First-principles data

Q: What does DFT (r2SCAN) give for the 20 non-hydroxyl O atoms (those within 4 Å of the defect) at an O vacancy holding two H (charge +2; as one H on metal and a hydroxyl; the missing O was bonded to 2 In and 1 Zn; nearest metals In at 2.0 Å, In at 2.3 Å, Zn at 2.7 Å, Ga at 3.4 Å and Ga at 3.6 Å) in InGaZnO4 in the amorphous state (remark: not checked against measurements; a learned potential made the glass; the structure isn't a minimum in HSE06; without the cell's charged background, about 0.2 eV higher per unit of positive charge)?
A: The mean initial-state O 1s binding-energy shift (relative to the same atoms without the defect) is 0.12 eV.